Simulation summary

Within RPBE on rescaled r2SCAN geometries, He trapped at a vacancy of Mo in Mo3Al (space group Pm-3n) (He next to 10 Mo and 4 Al, including the vacancy's formation, He taken from He gas, removed Mo referred to the pure element) (remark: not checked against measurements) is found to have a solution energy (without zero-point energy) of 4.64 eV and a solution energy (with zero-point energy from r2SCAN) of 4.72 eV. Within r2SCAN+rVV10, the band of the antisymmetric Ru-C stretch of CH bonded to two C and Ru (one mode per cell) at the reacting site after the step O-H* + Ru(EtCp)(dmpd) → O-Ru(EtCp)* + Hdmpd (dmpd = 2,4-dimethylpentadienyl) on hydroxylated ($\bar{1}$11) face of monoclinic-phase HfO$_{2}$ with singly coordinated OH at 2.3 nm⁻² and bridging OH at 2.3 nm⁻² (1.3 nm² cell) (remark: the product may have lower forms) is found to have a mean length of the stretching bonds of 2.136 Å, a Cartesian force constant between the bond's two atoms (along the bond) of 7.8 eV/Å² and a share of the named motion in the band of 34 %. Within r2SCAN+rVV10//rev-vdW-DF2, the reaction Ti(CH2)(CH3)Cp2* → Ti(CH3)Cp2* + CH2* on Si-terminated TiSi(210) (axes b < c < a) (remark: the same calculation in rev-vdW-DF2 missed its lab check) is found to have an activation barrier from the adsorbed reactant of 0.86 eV. Within transition-state theory with Eckart tunneling on ωB97M-V//ωB97X-D3(BJ), the gas-phase oxidative addition WCp2 + HF → WHCp2F (remark: this method missed its lab check on rates; needs a change of spin, so may be far slower; may be far slower at low pressure; a path in another spin may be far faster; strong spin-orbit coupling is left out) is found to have a log10 of the rate constant in cm³ molecule⁻¹ s⁻¹ (100 °C, triplet path, high-pressure limit) of -21.8, a log10 of the rate constant in cm³ molecule⁻¹ s⁻¹ (200 °C, triplet path, high-pressure limit) of -19.9, a log10 of the rate constant in cm³ molecule⁻¹ s⁻¹ (300 °C, triplet path, high-pressure limit) of -18.6 and a log10 of the rate constant in cm³ molecule⁻¹ s⁻¹ (400 °C, triplet path, high-pressure limit) of -17.6. the reaction Al(iPr-amd)I* → AlI* + iPr-amd* on Al-terminated NiAl(100) (iPr-amd: N,N'-diisopropylacetamidinate) was studied in RPBE//rev-vdW-DF2 (remark: this method puts whole depositions too far uphill), where its reaction energy (each species adsorbed separately) equals -1.16 eV. Within r2SCAN ΔSCF on r2SCAN+rVV10 geometries, a Co atom (bonded to 5 C, and to Si of the surface; one of 2 alike) of intact adsorbed dicobalt hexacarbonyl tert-butylacetylene on bare C54-TiSi2(001) (coverage 0.64 per nm²) (remark: not checked against measurements; the thin slab distorts; the surface is metastable, as it has a lower form; partly dissociated, with a bond stretched by over 18%; less sure for a transition metal in a compound) is found to have a core-level Co 2p3/2 binding-energy shift (relative to Co bonded to 5 C and Co in gaseous CCTBA, after adding the adsorbate-free surface's work function) of -3.86 eV, an initial-state part of the Co 2p3/2 shift (relative to Co bonded to 5 C and Co in gaseous CCTBA, after adding the adsorbate-free surface's work function) of -1.43 eV and a final-state (screening) part of the Co 2p3/2 shift (relative to Co bonded to 5 C and Co in gaseous CCTBA, after adding the adsorbate-free surface's work function) of -2.43 eV. Within DD-r2SCAN, F on O's site in wurtzite BeO (space group P63mc) (net spin 1 μB at charge -2 and 0 μB at charge -3, in a metastable form at charge -2) (remark: it has rearranged away from the named sites; one charge is never the lowest (negative U); one vibration describes it poorly; such barriers missed their lab check, and real ones can be far lower) is found to have a classical capture barrier from the configuration-coordinate curves (electron capture at charge -2) of 0.00 eV and a Marcus capture barrier (electron capture at charge -2) of 0.00 eV. a Pbcn ZrO$_{2}$ (011) slab in vacuum (12 cation layers) (indexed on a 5.0 × 5.6 × 5.2 Å cell, bare) was studied in r2SCAN+rVV10 (remark: the same calculation in HSE06 missed its lab check; the Pbcn crystal isn't quite a minimum; it may have no barrier to the lower form; only metastable; the k-mesh can miss a band edge), where its ionisation energy (from the bulk band edge, mean of both faces) equals 6.89 eV. Within DFT-HSE06, Ga on Al's site next to a vacancy of Al in wurtzite AlN (space group P63mc) (charge -1, spin 1, about C1 symmetry) is found to have a net spin on all the Al atoms of 0.01 electrons, a net spin on all the Ga atoms of 0.00 electrons and a net spin on all the N atoms of 1.99 electrons. Ni on Al's site in Ru2Al3 (space group I4/mmm) (the lowest of the inequivalent sites) was studied in RPBE on r2SCAN geometries (remark: not checked against measurements), where its solution energy (against bulk Ni and bulk Al) equals 1.53 eV. Within DFT-PBEsol, Hf$_{0.5}$Zr$_{0.5}$O$_{2}$ with the monoclinic P21/c structure, Ho acceptors on 18.8% of the cation sublattice, O-site vacancies (4.69%) providing charge compensation (stress-free, one quasi-random Hf13Zr13Ho6O61 cell) (remark: not checked against measurements) is found to have a shortest edge of the pseudocubic cell of 5.183 Å, a middle edge of the pseudocubic cell of 5.212 Å and a longest edge of the pseudocubic cell of 5.324 Å. Within binary-encounter-Bethe (BEB) theory on G0W0 levels//ωB97X-D3(BJ), gaseous InMe2(CF3) (name: dimethyl(trifluoromethyl)indium) (remark: not checked against measurements) is found to have an electron energy at the peak of the ionization cross section of 91 eV. An O atom (of a hydroxyl; neighbours Ga at 2.06 Å (which has 5 O), Zn at 2.14 Å (5 O), In at 2.17 Å (6 O); H at 0.964 Å; 0.96 Å from the defect) at interstitial H (charge +1; as a hydroxyl; nearest metals Ga at 2.3 Å, In at 2.5 Å, Ga at 2.5 Å, Zn at 2.6 Å and Ga at 2.7 Å) in amorphous InGaZnO4 (cooled at 270 K/ps) (1 eV broadening, energy scale calibrated to ZnO's measured peak) was studied in LAK with a full core hole on r2SCAN geometries (remark: such values missed their lab check; a learned potential made the glass), where its onset of the O K-edge absorption (where the cross-section reaches 0.25 Mb) equals 533.57 eV, its centroid of the O K-edge absorption (over 528 to 548 eV) equals 539.61 eV, its peak energy of the O K-edge absorption (1st of 3 peaks) equals 535.5 eV, its peak energy of the O K-edge absorption (2nd of 3 peaks) equals 541.3 eV and its peak energy of the O K-edge absorption (3rd of 3 peaks) equals 544.9 eV. Within r2SCAN+rVV10 on r2SCAN geometries, an extra La atom in amorphous MgSiO3 (mean over cells' lowest sites) (remark: not checked against measurements; a learned potential made the glass; a charge between them is left out, as it didn't stay on the guest) is found to have a transition level above valence band (+3/+1) of 3.40 eV. the aqueous oxidation of the Si-H bond of Si(SiH3)(CH3)(OH)-H (a cluster model of silicon with carbon) by peracetic acid (3 further explicit waters, etchant at 1 mol/L, multistep oxidation) was studied in r2SCAN-D4/SMD//B3LYP-D4 (remark: this method missed its lab check), where its Gibbs energy of the first intermediate relative to the separated reactants (adduct, 25 °C) equals 74.1 kJ/mol, its Gibbs energy of the second intermediate relative to the separated reactants (adduct, 25 °C) equals 43.9 kJ/mol and its Gibbs energy of the third transition state relative to the separated reactants (H-O forms, Si-H breaks, O-O breaks and H transfer, 25 °C) equals 64.0 kJ/mol. Ge transport along the coincidence interface of Rh(111) with SiO$_{2}$(0001) (α-quartz, O-terminated) (matched at 13:4 surface cells, rotated by 13.9°, SiO2 strained by -1.5% and -1.5%) was studied in DFT-PBEsol (remark: the same calculation in r2SCAN missed its lab check; an idealized interface; metastable, as the host can rebuild around the defect), where its activation energy including any defect formation (along [-101]) equals 2.07 eV, its activation energy including any defect formation (along [1-21]) equals 2.07 eV, its activation energy in the easiest direction minus the bulk's equals -1.38 eV and its activation energy in the easiest direction minus the bulk's, plus the segregation energy equals -2.10 eV. Pt on Ti's site in rutile TiO2 (space group P42/mnm) (charge -1, spin 1/2, about D2h symmetry, nucleus: O with 2 Ti at 1.87 to 1.88 Å and 1 Pt at 2.08 Å, 2.08 Å from the atom with the most spin, mean of 2 alike) was studied in DFT-HSE06, where its principal ¹⁷O hyperfine value (smallest in size) equals -89.3 MHz, its principal ¹⁷O hyperfine value (middle in size) equals -90.0 MHz, its principal ¹⁷O hyperfine value (largest in size) equals -96.3 MHz and its core-polarization part of the isotropic ¹⁷O hyperfine coupling equals -0.39 MHz. The reaction O(g) → O(surface) on bare InP(110) following oxygen adsorption, 8.2 × 10¹⁴ cm⁻² O added (1.47 nm² cell) was studied in HSE06//r2SCAN+rVV10 (remark: r2SCAN+rVV10 missed its lab check on metals; a rebuilt layer, which a real surface needn't reach), where its mean reaction energy (from zero up to this coverage) equals -5.66 eV. Within rev-vdW-DF2, NH$_{3}$ adsorbed on the (10$\bar{1}$1) facet of Ni$_{2}$Al$_{3}$ with Al as the terminating layer is found to have a shortest bond from adsorbate N to surface Al of 2.07 Å and a N-H bond length within the adsorbate of 1.03 Å. Within DFT-HSE06, Mg on Si's site next to Mg on Si's site in 4H-SiC (space group P63mc) (4H polytype, charge 0, spin 2, on the hexagonal site of Si and the quasi-cubic site of Si, about C1 symmetry, nucleus: Mg with 4 C at 2.05 to 2.15 Å, part of the defect, 2.09 Å from the atom with the most spin) (remark: a state with opposed spins is lower; the ground state is unsure) is found to have a quadrupole coupling eQVzz/h of ²⁵Mg of -13.7 MHz, a field-gradient asymmetry η of 0.74, a net spin on the atom (in its Voronoi cell) of 0.076 electrons, a net s spin on the atom (in its PAW sphere) of -0.005 electrons, a net p spin on the atom (in its PAW sphere) of 0.026 electrons and a net d spin on the atom (in its PAW sphere) of 0.012 electrons. Within harmonic transition-state theory on RPBE//rev-vdW-DF2, the reaction MoF5* + SiI3* → MoF4* + SiFI3* on Mo/Si-terminated tetragonal MoSi2(110) (remark: only an estimate, as no saddle converged; further bonds break past the saddle) is found to have a log10 of the forward rate constant in s⁻¹ (200 °C, per site at unit coverages) of 3.3, a log10 of the forward rate constant in s⁻¹ (300 °C, per site at unit coverages) of 5.0, a log10 of the forward rate constant in s⁻¹ (400 °C, per site at unit coverages) of 6.3 and a log10 of the backward rate constant in s⁻¹ (300 °C, per site at unit coverages) of -1.7. the elementary step SiH$_{4}$* → SiH$_{3}$* + H* on the Si termination of CoSi$_{2}$(111) at 9.9 nm⁻² Cl precoverage (1.12 nm² cell) was studied in harmonic transition-state theory on r2SCAN+rVV10//rev-vdW-DF2 (remark: the same calculation in rev-vdW-DF2 missed its lab check on clean surfaces' barriers; the layer has a lower arrangement that the search missed; the surface itself rearranges; the layer rearranges into a higher form than its reference, and a lower one may exist; may include a further rebuilding of the surface), where its log10 of the reaction probability per collision from the gas (300 °C, if the layer doesn't block it) equals -18.9. Within RPBE-D3(0) on r2SCAN+rVV10 geometries, 1H-MoS$_{2}$ monolayer (free-standing) with two nearest-possible S vacancies on opposite faces, plus one Cl atom (at the transition state for passing through) (remark: bonds of the sheet break open) is found to have a net spin moment of 1 μB, a size of the largest atomic moment that opposes the main one (in its PAW sphere) of 0.40 μB and a size of the largest atomic moment (in its PAW sphere) of 0.59 μB. Tl-doped AlN (P63mc, 2.78% of Al sites substituted, 1.3×10²¹ cm⁻³) (periodic array of neutral dopants, at the undoped r2SCAN lattice, no spin-orbit coupling) was studied in TASK on r2SCAN geometries (remark: not checked against measurements), where its shift of the valence band edge on doping (aligned at the host's cores) equals 0.047 eV, its spectral weight kept by the valence band edge equals 83 % and its share of the valence band edge on Tl equals 3.6 %.